DFT results

[DSH] Lu3Y2GaN6 in P-6m2, on the lattice of Sc3Y2GaN6: calculated minimum direct band gap = 2.832 eV
[LDA] AsBi4P in Cm: DOS within ~0.4 eV of E_F = 0.192 states/eV per atom